Calculated properties

Q: What does HSE06 with independent particles give for Pb4La2O7 (space group P-1) (wavelength: 589)?
A: The linear absorption coefficient at a wavelength of 589 nm from HSE06 hybrid-functional bands is 0 per μm, the electronic dielectric constant ε_∞ (HSE06, IPA) is 4.33 and the constringence from HSE06 hybrid-functional bands is 15.5.